Calculated properties

PtAg (space group P-6m2, no. 187)
functional: PBEsol
DOS near EF (about ±0.2 eV): 0.389 states/eV per atom
average band velocity magnitude at EF: 8.704 10⁵ m/s

SiC (space group Pmm2, no. 25), (010) plane strained biaxially by +2.4%
functional: PBE
DOS near EF (about ±0.2 eV): 0.150 states/eV per atom
⟨σ∥⟩ (tension positive): 8.257 GPa